harmonic transition-state theory on RPBE//rev-vdW-DF2 predicts that cleavage of oxygen from surface-bound MoOI4, with MoI4 and O both staying adsorbed, on tetragonal MoSi2(112) terminated by silicon (remark: an earlier saddle may be higher) has a lg(k_rev/s⁻¹) at 300 °C, site-normalised, unit coverages of 7.5 and a log10 of the reactive sticking coefficient at 300 °C of 0.0.